Computed values

Q: What does DFT (PBE) give for tetragonal NdSbTe [I4/mmm]?
A: The mass density is 7.18 g/cm^3, the ΔE vs. competing phases is 16 meV per atom and the N(EF) is 0.22 per eV per atom.

Q: What does DFT (PBE) give for cubic KMnMoF6 [F-43m]?
A: The mass density is 3.44 g/cm^3, the ΔE vs. competing phases is 56 meV per atom and the E_coh is 4.42 eV/atom.